Rh3Pt4 (Immm), -2.4% uniaxial strain along [001] by PET-MAD-S 1.6 (machine-learned potential) → strain energy 7.177 meV per atom, uniaxial stress (tension positive) -6.962 GPa
Pb5CdSeTe5 (P3m1, #156), -0.8% biaxial strain in the (0001) plane by GFN1-xTB (tight binding) → strain energy 0.746 meV per atom, mean in-plane stress σ_∥ (positive = tensile) -0.453 GPa
GeBiSbTe4, atomically thin sheet, +1.2% biaxial strain in its plane by PET-MAD-S 1.6 (machine-learned potential) → strain energy 1.639 meV per atom, average in-plane stress σ_2D (+ tensile, − compressive) 0.953 N/m
Ga4Al3N3As4 (Imm2, #44), +3% biaxial strain in the (010) plane, other dimensions held by PET-OMat-S (machine-learned potential) → strain energy 19.71 meV per atom, mean in-plane stress σ_∥ (positive = tensile) 5.604 GPa
Tl2Cu2ZrSe4 (C2/m, #12), +1% biaxial strain in the (001) plane, other dimensions held by r2SCAN → strain energy 1.406 meV per atom, mean in-plane stress σ_∥ (positive = tensile) 1.064 GPa
AuCuIn2Bi4 (P3m1, #156), +1% biaxial strain in the (0001) plane, other dimensions held by PET-OMat-S (machine-learned potential) → strain energy 1.786 meV per atom, mean in-plane stress σ_∥ (positive = tensile) 0.973 GPa
Ru2Ge3 (R-3c, #167), -0.5% biaxial strain in the (10-10) plane by MACE-MPA-0 (machine-learned potential) → strain energy 0.547 meV per atom, mean in-plane stress σ_∥ (positive = tensile) -1.017 GPa
CdZn5SSe5 (P3m1, #156), -0.8% uniaxial strain along [11-20] by Stillinger-Weber (force field) → strain energy 0.384 meV per atom, uniaxial stress (tension positive) -0.656 GPa
AgCd2AlSe4 (Cm, #8), -3% uniaxial strain along [100] by PBEsol → strain energy 2.874 meV per atom, uniaxial stress (tension positive) -1.067 GPa
36H-SiC (P3m1), -1.5% biaxial strain in the (0001) plane by PBEsol → strain energy 8.951 meV per atom, mean in-plane stress σ_∥ (positive = tensile) -9.514 GPa
Pb5HgSe6 (C2/m, #12), -0.75% biaxial strain in the (001) plane by r2SCAN → strain energy 0.703 meV per atom, mean in-plane stress σ_∥ (positive = tensile) -0.506 GPa
SnGeSSe3 (P3m1, #156), +2.4% biaxial strain in the (0001) plane by r2SCAN+D3(BJ) → strain energy 11.79 meV per atom, mean in-plane stress σ_∥ (positive = tensile) 3.199 GPa
Cu7Ag2 (P-31m, #162), +3% shear strain between [0001] and [1-100] by MACE-MPA-0 (machine-learned potential) → strain energy 1.372 meV per atom, τ 1.086 GPa
InGaAl4Se6 (Cm), +2.25% shear strain between [010] and [001] by r2SCAN+D3(BJ) → strain energy 0.312 meV per atom, τ 0.174 GPa
D019 Ti3Al, +1.2% biaxial strain in the (10-10) plane by HSE06 → strain energy 2.905 meV per atom, mean in-plane stress σ_∥ (positive = tensile) 2.365 GPa
As2S2Se (R-3m, #166), +1.5% biaxial strain in the (0001) plane by rev-vdW-DF2 → strain energy 3.650 meV per atom, mean in-plane stress σ_∥ (positive = tensile) 1.823 GPa
LuIrAl (P-62m, #189), -2.4% biaxial strain in the (0001) plane by PET-OMAD-S (machine-learned potential) → strain energy 7.985 meV per atom, mean in-plane stress σ_∥ (positive = tensile) -3.648 GPa
In3AlNAs3 (P3m1, #156), +2.4% biaxial strain in the (0001) plane by PET-OMat-S (machine-learned potential) → strain energy 10.04 meV per atom, mean in-plane stress σ_∥ (positive = tensile) 2.642 GPa
Ga2Al6N6AsP (Cm, #8), +2% uniaxial strain along [100] by r2SCAN → strain energy 4.273 meV per atom, uniaxial stress (tension positive) 5.405 GPa
K2CdTiO4 (I-4), +3.38% shear strain between [001] and [110] by r2SCAN+D3(BJ)-ATM → strain energy 1.271 meV per atom, τ 0.706 GPa
HfFeAl5 (P4/mmm, #123), -3.6% biaxial strain in the (110) plane by MACE-MPA-0 (machine-learned potential) → strain energy 38.90 meV per atom, mean in-plane stress σ_∥ (positive = tensile) -11.28 GPa
layered perovskite Sr2Nb2O7 (Cmc21, #36), -4.5% biaxial strain in the (001) plane by r2SCAN → strain energy 33.68 meV per atom, mean in-plane stress σ_∥ (positive = tensile) -8.407 GPa, direction-averaged hole mass m_h (harmonic mean) 2.989 m_e
NiCuAl4 (P3m1), -3% biaxial strain in the (10-10) plane, other dimensions held by PBEsol (remark: doubtful) → strain energy 23.45 meV per atom
Y4Hf3 (I4/mmm, #139), +3% biaxial strain in the (001) plane by HSE06 → strain energy 11.56 meV per atom, mean in-plane stress σ_∥ (positive = tensile) 1.860 GPa